Compound, System, Theory, Bader charge of O (mean over 2 atoms 4.3 Å from the defect's centre) [e], Bader charge of O (one atom 4.7 Å from the defect's centre) [e]
m-hafnium oxide, "substitutional La on the Hf site next to a Li interstitial defect (La(Hf)–Li(i)), charge state 0", DFT (r2SCAN), -1.36, -1.35